DFT results

[MACE-MPA-0 (machine-learned potential)] Ti4CN in C2/m, No. 12: formation energy = -1.0 eV per atom
[GGA-PBE] HfZrTi2S8 in P1, No. 1: formation energy = -1.3 eV per atom